First-principles data

Within r²SCAN shifted to the HSE06 gap, KZnSeF (P63mc, No. 186) is found to have a refractive index at 589 nm (across c) of 2.15 and a refractive index at 589 nm (along c) of 1.78.
Within r²SCAN shifted to the HSE06 gap, radium plutonium fluoride (RaPuF6) (R-3m, No. 166) is found to have an onset of direct absorption at 1 per μm of 3.98 eV, a computed onset above band gap of 0.01 eV, an onset of direct absorption at 10 per μm of 7.48 eV, a direct absorption at 589 nm of 0.00 per μm and an efficiency of an ideal solar cell 0.5 μm thick by direct absorption of 0.0 %.
AcBr2F (R3m) was studied in r²SCAN+rVV10, where its mean Bader basin volume (Ac) equals 22.7 Å³, its mean Bader basin volume (Br) equals 39.1 Å³ and its mean Bader basin volume (F) equals 12.9 Å³.
Within r2SCAN meta-GGA, Bi4ZnO9 (P2/c) is found to have a bulk modulus of 87 GPa.
La6AsTe5 (C2/m, No. 12) was studied in r²SCAN+rVV10, where its resistivity times mean free path along worst axis equals 25.5 ×10⁻¹⁶ Ω m².
C15H14BrNO2 (P-1) was studied in r²SCAN+rVV10, where its mean Bader charge (C) equals 0.18 e, its mean Bader charge (H) equals 0.09 e, its mean Bader charge (O) equals -1.21 e, its mean Bader charge (N) equals -1.35 e and its mean Bader charge (Br) equals -0.11 e.
Fe2Ni6Au intermetallic (C2/m, No. 12) was studied in r2SCAN meta-GGA, where its mean Bader charge (Fe) equals 0.58 e, its mean Bader charge (Ni) equals -0.07 e and its mean Bader charge (Au) equals -0.73 e.
barium rhodium oxide (Ba3Rh2O9) (R-3c, No. 167) was studied in r2SCAN meta-GGA, where its electron density of states mass equals 15 m_e, its effective density of conduction states at 300 K equals 1.4e+21 per cm³, its distance to the next conduction band of its spin equals 0.00 eV, its hole mass equals 4.4 m_e, its hole density of states mass equals 13 m_e and its effective density of valence states at 300 K equals 1.2e+21 per cm³.